Computed values

Calculations on V_O + 2 H near the a-SiO2/a-InGaZnO4 interface (1.6 Å into the a-SiO2 from interface 1) with HSE06 hybrid DFT (remark: one site in one model; the passivant doesn't stay bonded at the defect; includes a wider rearrangement of the stack; its depth differs with its charge; this method missed its lab check) yield a transition level above valence band of amorphous InGaZnO4 (+4/+2) of 2.27 eV. Calculations on the reaction Hf* + F* + CH3COOH(g) → Hf(CH3COO)* + HF(g) at a top Hf atom (originally bonded to 6 F) on HfF4 (100) (periodic surface cell, 1.52 nm² in area) with r2SCAN+rVV10 (remark: not checked against measurements) yield a reaction energy of the ligand's uptake of -0.82 eV. With r2SCAN ΔSCF on r2SCAN+rVV10 geometries, we obtain for a surface Si atom (bonded to 4 Ni, and to In of the adsorbate; level with the adsorbate-free surface's top heavy atom; one of 2 alike) beside reacted InMe3 (split into CH3In (on Ni and Si) and 2 × CH3 (on Si)) on bare (010) surface of NiSi (space group Pnma, b < a and b < c) (coverage 0.89 × 10¹⁴ cm⁻²) (remark: its lab check passed, but had no case like this; the thin slab distorts; the surface is metastable, as it has a lower form; other products may be lower) a core-level Si 2p3/2 binding energy (from the Fermi level, calibrated to one measured line) of 99.12 eV, a core-level Si 2p3/2 binding-energy shift (relative to the substrate's own line) of -0.45 eV, an initial-state part of the Si 2p3/2 shift (relative to the substrate's own line) of -0.25 eV and a final-state (screening) part of the Si 2p3/2 shift (relative to the substrate's own line) of -0.20 eV. Calculations on O on As's site in zinc-blende AlAs (F-43m) (in its lowest form at each charge) with r2SCAN meta-GGA (remark: not checked against measurements) yield a transition level above valence band (+1/0) of 1.14 eV, a pressure coefficient of the transition level's height above the valence band (+1/0) of -14 meV/GPa and a pressure coefficient of the transition level's depth below the conduction band (+1/0) of -6 meV/GPa. Calculations on gaseous Ir(NH2)2 (name: diamidoiridium) with B2GP-PLYP-D3(BJ)//ωB97X-D3(BJ) (remark: not checked against measurements) yield a vertical ionization energy of 8.10 eV and a vertical electron affinity of 1.15 eV. With r2SCAN with HSE06 band edges, we obtain for boron at an interstitial site (B_i) in sinoite (Si2ON2) (dopant-favourable growth limit, μ_B − μ_B(elemental) = -0.45 eV) (remark: a lower state may be missing; an unsure finite-size correction; not checked against measurements) a formation energy with Fermi level at valence band top (charge +3) of -0.63 eV and a formation energy with Fermi level at valence band top (charge -3) of 20.10 eV. With RPBE//rev-vdW-DF2, we obtain for adsorbed PF2 on Ru(0001) (remark: the same calculation in rev-vdW-DF2 missed its lab check) a formation energy (against HF(g), PH3(g) and H2(g)) of -2.04 eV. With HSE06-D3(BJ)//r2SCAN+rVV10, we obtain for the etch step (*Si)3SiBr + Br2(g) → (*Si)2SiBr2 + *SiBr (Br2 breaking the Si-Si back bond) on slab of Si(111) whose top-layer atoms are each capped with one H (simulation box with 1.15 nm² in-plane area) (remark: not checked against measurements; a ligand bridges two atoms, which the equation doesn't show; other bonds change too) a reaction energy (from the separated reactants to the product) of 0.95 eV. Calculations on an O vacancy with added 2 H near the interface of amorphous HfO2 on amorphous InGa3Zn2O8 (1.4 Å into the amorphous InGa3Zn2O8 from interface 1) with r2SCAN meta-GGA (remark: one site in one model; includes a wider rearrangement of the stack; a lower structure may be missing; the passivant doesn't stay bonded at the defect; not checked against measurements) yield a binding energy (positive if bound) relative to 2 separate atoms of interstitial H 4.9 Å into the amorphous InGa3Zn2O8 (Fermi level at the VBM of amorphous InGa3Zn2O8) of 0.73 eV and a binding energy (positive if bound) relative to 2 separate atoms of interstitial H 4.9 Å into the amorphous InGa3Zn2O8 (Fermi level at the CBM of amorphous InGa3Zn2O8) of 0.73 eV. Calculations on an O atom (in ClMoO2; bonded to Mo; accepting an H bond from O; one of 2 alike) of the adsorbed product of the step O-H* + MoO2Cl2 → O-MoO2Cl* + HCl on hydroxylated (111) surface of MgO with a bridging OH coverage of 13.1 nm⁻² (coverage 1.09 × 10¹⁴ cm⁻²) with r2SCAN on r2SCAN+rVV10 geometries (remark: the product may have lower forms; less sure, as electrons probably drifted into a level that the hole pulls down) yield a Bader charge of O (with the core hole, counting its charge) of -0.55 e and an adsorbate's gain of Bader electrons with the core hole (which overstates the charge transfer) of 0.35. With transition-state theory on r2SCAN+rVV10 (no better than guessing on published processes), we obtain for the initial uptake of RuO4 with no inhibitor on pristine Ru(0001) compared to β-Si3N4(0001) bearing OH (6.0 nm⁻²) and NH (6.0 nm⁻²) (precursor supplied at 10 Pa) (remark: this method missed its lab check on sticking probabilities; first steps on ideal surfaces, not a film's selectivity; the limits are for a further step that takes 1 s or no time; the slab has a lower form; this approach missed its lab check on selectivity; uptake on Ru(0001) may be too high) a lower limit of log10 of the uptake rate on Ru(0001) over that on hydroxylated Si3N4 (150 °C) of 12.8, a lower limit of log10 of the uptake rate on Ru(0001) over that on hydroxylated Si3N4 (250 °C) of 11.0, a lower limit of log10 of the uptake rate on Ru(0001) over that on hydroxylated Si3N4 (350 °C) of 9.7, a upper limit of log10 of the uptake rate on Ru(0001) over that on hydroxylated Si3N4 (150 °C) of 23.3, a upper limit of log10 of the uptake rate on Ru(0001) over that on hydroxylated Si3N4 (250 °C) of 22.0 and a upper limit of log10 of the uptake rate on Ru(0001) over that on hydroxylated Si3N4 (350 °C) of 21.0. With r2SCAN+rVV10//rev-vdW-DF2, we obtain for cleavage of CH2NH2* into CH2* and NH2* on IrSi(011) terminated by Si (axis convention b < a < c) (remark: not checked against measurements) a reaction energy (each species adsorbed separately) of -0.58 eV. With r2SCAN+rVV10, we obtain for one H2O molecule in BPSG dielectric containing three boron and two phosphorus atoms per 14 silicon atoms (represented by Si28B6P4O75) (lowest-energy interstitial site of one cell, centre 2.81 Å from the nearest pristine host atom, shortest contact with the host H···O 1.88 Å) (remark: not checked against measurements; the glass is a bond-switching model) a solution energy (from the free gas, negative if bound) of -0.71 eV and a zero-point correction to the solution energy of 0.10 eV. Calculations on an In atom (with a share of the trapped electrons; neighbours O at 2.18, 2.26, 2.26, 2.34 and 2.43 Å; nearest metal In at 2.80 Å; 2.59 Å from the defect) at interstitial H (charge -1; as a hydroxyl; nearest metals In at 2.6 Å, In at 2.6 Å, Zn at 2.7 Å, In at 2.7 Å and Zn at 2.7 Å) in amorphous oxide of In and Zn in the atomic ratio 1:1 with r2SCAN meta-GGA (remark: a learned potential made the glass; the structure isn't a minimum in HSE06; it may ionize in a larger cell; metals trap two of the electrons, and in HSE06 such forms are almost never as stable as charge +1; includes a lasting rearrangement of the glass) yield a gain of s electrons in the atom's sphere (relative to the same atom without the defect) of 0.07. Calculations on NF3-adsorbed α-cristobalite SiO2 (101) surface, 4.9 single silanol groups/nm² (0.61 intact molecules per nm²) with r2SCAN+rVV10 yield a net Bader charge on the adsorbate of -0.01 e and a vacuum level shift on adsorption of 0.01 eV. Calculations on a Ga atom (neighbours O at 1.80, 1.81 and 1.83 Å; nearest metal In at 2.79 Å; 1.89 Å from the defect) with the most spin in its sphere at an O vacancy (charge +1; the missing O was bonded to 1 In, 1 Ga and 1 Zn; nearest metals Ga at 1.9 Å, In at 2.1 Å, Zn at 2.1 Å, Zn at 3.4 Å and Ga at 3.5 Å) in amorphous phase of In-Ga-Zn-O with 1:2:1 cation stoichiometry with LAK on r2SCAN geometries (remark: a learned potential made the glass; this form is never the stable one in HSE06) yield a net s spin on the atom (in its PAW sphere) of 0.045 electrons, a net p spin on the atom (in its PAW sphere) of 0.065 electrons and a net d spin on the atom (in its PAW sphere) of 0.012 electrons. With ωB97M-V//r2SCAN+rVV10, we obtain for HNMe2 adsorbed on fluorinated α-Al2O3(0001), with 15.3 bridging F per nm² (coverage 0.73 per nm², intact) (remark: not checked against measurements) an adsorption energy (negative if bound) of -0.28 eV. Calculations on 180° domain wall on (100) in ferroelectric orthorhombic Pca2_1 HfO2 with H substituted for O at the wall (with the tetragonal pattern reversed and the polar layers in register, charge +1, defect at (0.25, 0.75, 0.25) of the non-polar parent's cell, 3-fold O site, one defect per 51 Å² of wall) with LDA on r2SCAN+rVV10 geometries (remark: not checked against measurements; the wall slides freely from some places; uncorrected for its images' field, which can attract the wall) yield a binding energy to the wall (positive if they attract) of 0.384 eV. With rev-vdW-DF2//r2SCAN+rVV10, we obtain for the reaction 1/2 H2(g) → H(surface) on initially bare bixbyite In2O3(111), after adsorbing 4.5 H per nm² (1.78 nm² cell) (remark: not checked against measurements; a rebuilt layer, which a real surface needn't reach; electrons probably enter the slab's conduction band, so it's sensitive to the cell and method) a mean reaction energy (from zero up to this coverage) of -0.37 eV and a mean reaction energy (from 2.3 per nm² up to this coverage) of -0.10 eV. With transition-state theory on ωB97M(2)//PBE0-D3(BJ), we obtain for the gas-phase reaction SiH3(OiPr) → SiH3(OH) + propene (remark: not checked against measurements) a log10 of the high-pressure rate constant in s⁻¹ (200 °C) of -14.5, a log10 of the high-pressure rate constant in s⁻¹ (300 °C) of -9.6 and a log10 of the high-pressure rate constant in s⁻¹ (400 °C) of -6.1. Calculations on a free-standing 0.46 nm diameter [100] nanowire of WSi2 (I4/mmm) (4 atoms per repeat, as W2Si2, 300 K, current along the wire) with PBEsol + non-self-consistent spin-orbit coupling on rescaled r2SCAN geometries (remark: not checked against measurements; the relaxation wasn't fully converged; functionals differ widely on its moments; run without spin, though it may be magnetic) yield a ballistic conductance (Fermi level shifted by -0.2 eV) of 3.78 G₀, a ballistic conductance (Fermi level shifted by -0.1 eV) of 3.71 G₀, a ballistic conductance (Fermi level shifted by +0.1 eV) of 3.95 G₀ and a ballistic conductance (Fermi level shifted by +0.2 eV) of 3.36 G₀. Calculations on a Ga atom (bonded to 4 O; 3.85 Å from the defect) at an O vacancy (charge +2; the missing O was bonded to 2 In and 2 Zn; nearest metals Zn at 2.5 Å, Zn at 2.5 Å, In at 2.5 Å, In at 3.0 Å and Zn at 3.1 Å) in amorphous phase of In-Ga-Zn-O with 2:1:3 cation stoichiometry with HSE06 on r2SCAN geometries (remark: such values missed their lab check; a learned potential made the glass) yield a quadrupole coupling C_Q of ⁷¹Ga of -9.6 MHz. Calculations on single Co atom on freestanding 1T-PtS2 monolayer with one S vacancy in the top S layer with r2SCAN+rVV10 (remark: this method missed its lab check) yield a binding energy (at its deepest site, against the free atom, positive if bound) of 4.18 eV, an energy relative to the free atom (at the transition state for passing through) of -2.14 eV, an energy relative to bulk Co (at its deepest site) of 0.71 eV, an energy relative to bulk Co (at the transition state for passing through) of 2.76 eV, an energy relative to an adatom on the pristine sheet (at its deepest site) of -1.78 eV and an energy relative to an adatom on the pristine sheet (at the transition state for passing through) of 0.27 eV. With HSE06 hybrid DFT, we obtain for an O vacancy with added 2 H near the interface of amorphous Al2O3 on amorphous InGaZn4O7 (1.9 Å into the amorphous Al2O3 from interface 1) (remark: one site in one model; a lower structure may be missing; the passivant doesn't stay bonded at the defect; its depth differs with its charge; not checked against measurements) a passivation reaction energy (negative if exothermic) exchanging atoms with H2 molecules (Fermi level at mid-gap of amorphous InGaZn4O7) of -2.09 eV. Calculations on W(CO)6 on TiN(111) with θ(O) = 1 ML in the next N lattice positions and θ(H) = 1/3 ML on top of the O (1.08 intact molecules per nm²) with r2SCAN+rVV10 (remark: not checked against measurements; an idealized termination) yield an adsorption energy (negative if bound) of -0.53 eV. Calculations on an isolated pair of neutral Y and Pt atoms (lowest electronic state found, relative to the separate atoms) with scalar-relativistic ωB97M-V (remark: not checked against measurements; lacks spin-orbit coupling, which matters here) yield an interaction energy (1.8 Å apart) of 0.348 eV and an interaction energy (2 Å apart) of -3.220 eV. With DFT (PBEsol), we obtain for B-substituted wurtzite GaN (8.33% cation-site substitution) (0 GPa, Ga44B4N48 quasirandom supercell, single configuration, one polar domain) (remark: not checked against measurements) an elastic constant C11 of 364 GPa, an elastic constant C12 of 132 GPa, an elastic constant C13 of 97 GPa, an elastic constant C33 of 397 GPa and an elastic constant C44 of 98 GPa. Calculations on the reaction Al(Me-amd)(C2H5)2* → Al(C2H5)2* + Me-amd* on Al-terminated θ-CuAl2(001) (Me-amd: N,N'-dimethylacetamidinate) with optB88-vdW//rev-vdW-DF2 (remark: the same calculation in rev-vdW-DF2 missed its lab check; a lower path, on which other bonds change too, may exist; DFT didn't follow the whole path) yield an activation barrier from the adsorbed reactant of 1.46 eV and an energy of the transition state relative to the gas-phase reactant of -0.49 eV. Calculations on the aqueous equilibrium [HfCl(OH)5]²⁻ + Cl⁻ + H⁺ ⇌ [HfCl2(OH)4]²⁻ + H2O with ωB97M-V/SMD//B3LYP-D4 with 12 explicit outer waters plus a DLPNO-CCSD(T) correction found without them (remark: not checked against measurements, and ωB97M-V/SMD's mean absolute error on binding constants is 1.8 log units) yield a log10 of the equilibrium constant at 25 °C of 3.8. With PBEsol on r2SCAN+rVV10 geometries, we obtain for the 3-cation-layer CeO2(100) slab (fluorite, Fm-3m) in vacuum (pristine surface) (remark: not checked against measurements) a surface energy (mean of both faces) of 1.56 J/m², an energy relative to the bulk cubic (fluorite, Fm-3m) phase of 958.8 meV per cation and a magnitude of the difference between its faces' vacuum levels of 0.00 eV. With B2GP-PLYP-D3(BJ)//ωB97X-D3(BJ), we obtain for gaseous GeClI3 (name: chlorotriiodogermane) (remark: not checked against measurements) an adiabatic ionization energy of 9.25 eV and an adiabatic electron affinity of 2.49 eV. Calculations on a free pair of neutral chromium and bromine atoms (zero of energy at infinitely separated atoms, lowest electronic state obtained) with scalar-relativistic PBE0 (remark: not checked against measurements) yield an interaction energy (1.2 Å apart) of 47.91 eV, an interaction energy (1.3 Å apart) of 30.59 eV, an interaction energy (1.4 Å apart) of 19.19 eV, an interaction energy (1.5 Å apart) of 11.42 eV, an interaction energy (1.6 Å apart) of 6.143 eV and an interaction energy (1.8 Å apart) of 0.189 eV.